Simulation summary

free pair of neutral beryllium and rhenium atoms, lowest state identified, spin-unrestricted SCF | scalar-relativistic r²SCAN | excess of α over β electrons at an interatomic distance of 0.45 Å 1 | excess of α over β electrons at an interatomic distance of 0.5 Å 1 | excess of α over β electrons at an interatomic distance of 0.6 Å 1 | excess of α over β electrons at an interatomic distance of 0.7 Å 1 | excess of α over β electrons at an interatomic distance of 0.8 Å 1 | excess of α over β electrons at an interatomic distance of 0.9 Å 1
an isolated pair of neutral V and Sb atoms, lowest electronic state found, spin-unrestricted | scalar-relativistic MP2 (remark: unlike r2SCAN's) | excess of α over β electrons at an interatomic distance of 1.2 Å 2 | excess of α over β electrons at an interatomic distance of 1.3 Å 0.00 | excess of α over β electrons at an interatomic distance of 1.8 Å 0.00
free pair of neutral beryllium and ruthenium atoms, lowest state identified, spin-unrestricted SCF | scalar-relativistic r²SCAN | excess of α over β electrons at an interatomic distance of 0.4 Å 0.00 | excess of α over β electrons at an interatomic distance of 0.45 Å 0.00 | excess of α over β electrons at an interatomic distance of 0.5 Å 0.00 | excess of α over β electrons at an interatomic distance of 0.6 Å 0.00 | excess of α over β electrons at an interatomic distance of 0.7 Å 0.00 | excess of α over β electrons at an interatomic distance of 0.8 Å 0.00
free pair of neutral titanium and yttrium atoms, lowest state identified, spin-unrestricted SCF | scalar-relativistic r²SCAN | excess of α over β electrons at an interatomic distance of 2 Å 5
free pair of neutral tungsten and iridium atoms, lowest state identified, spin-unrestricted SCF | scalar-relativistic Hartree-Fock (remark: unlike r2SCAN's) | excess of α over β electrons at an interatomic distance of 1 Å 5 | excess of α over β electrons at an interatomic distance of 1.1 Å 5
free pair of neutral zinc and tungsten atoms, lowest state identified, spin-unrestricted SCF | scalar-relativistic r²SCAN | excess of α over β electrons at an interatomic distance of 2.4 Å 6
an isolated pair of neutral He and Re atoms, lowest electronic state found, spin-unrestricted | scalar-relativistic r²SCAN | excess of α over β electrons at an interatomic distance of 0.1 Å 3 | excess of α over β electrons at an interatomic distance of 0.125 Å 3 | excess of α over β electrons at an interatomic distance of 0.15 Å 3 | excess of α over β electrons at an interatomic distance of 0.2 Å 3 | excess of α over β electrons at an interatomic distance of 0.25 Å 3 | excess of α over β electrons at an interatomic distance of 0.3 Å 3
free pair of neutral phosphorus and germanium atoms, lowest state identified, spin-unrestricted SCF | scalar-relativistic r²SCAN | excess of α over β electrons at an interatomic distance of 0.5 Å 1 | excess of α over β electrons at an interatomic distance of 0.6 Å 1 | excess of α over β electrons at an interatomic distance of 0.7 Å 1 | excess of α over β electrons at an interatomic distance of 0.8 Å 1 | excess of α over β electrons at an interatomic distance of 0.9 Å 1 | excess of α over β electrons at an interatomic distance of 1 Å 1
free pair of neutral iron and barium atoms, lowest state identified, spin-unrestricted SCF | scalar-relativistic r²SCAN | excess of α over β electrons at an interatomic distance of 0.3 Å 2 | excess of α over β electrons at an interatomic distance of 0.35 Å 2 | excess of α over β electrons at an interatomic distance of 0.45 Å 2 | excess of α over β electrons at an interatomic distance of 0.6 Å 2 | excess of α over β electrons at an interatomic distance of 0.7 Å 0.00 | excess of α over β electrons at an interatomic distance of 0.8 Å 0.00
free pair of neutral magnesium and nickel atoms, lowest state identified, spin-unrestricted SCF | scalar-relativistic MP2 (remark: less sure, as one determinant describes the pair poorly; unlike r2SCAN's) | excess of α over β electrons at an interatomic distance of 1.2 Å 2
free pair of neutral beryllium and lanthanum atoms, lowest state identified, spin-unrestricted SCF | scalar-relativistic MP2 (remark: unlike r2SCAN's) | excess of α over β electrons at an interatomic distance of 2 Å 1
an isolated pair of neutral Fe and Xe atoms, lowest electronic state found, spin-unrestricted | scalar-relativistic LDA (remark: unlike r2SCAN's) | excess of α over β electrons at an interatomic distance of 2 Å 2
free pair of neutral cadmium and osmium atoms, lowest state identified, spin-unrestricted SCF | scalar-relativistic Hartree-Fock (remark: unlike r2SCAN's) | excess of α over β electrons at an interatomic distance of 0.7 Å 2 | excess of α over β electrons at an interatomic distance of 1.2 Å 4 | excess of α over β electrons at an interatomic distance of 1.5 Å 2 | excess of α over β electrons at an interatomic distance of 1.6 Å 4 | excess of α over β electrons at an interatomic distance of 1.8 Å 4
free pair of neutral calcium and nickel atoms, lowest state identified, spin-unrestricted SCF | scalar-relativistic r²SCAN | excess of α over β electrons at an interatomic distance of 1.8 Å 0.00 | excess of α over β electrons at an interatomic distance of 2 Å 0.00
free pair of neutral yttrium and tin atoms, lowest state identified, spin-unrestricted SCF | scalar-relativistic MP2 (remark: unlike r2SCAN's) | excess of α over β electrons at an interatomic distance of 2.6 Å 3
free pair of neutral helium and scandium atoms, lowest state identified, spin-unrestricted SCF | scalar-relativistic PBE0 (remark: unlike r2SCAN's) | excess of α over β electrons at an interatomic distance of 0.7 Å 1